Simulation summary

According to GW (G0W0 from r²SCAN), MgZn3Se4 in I-42m has a calculated band gap Eg of 3.14 eV.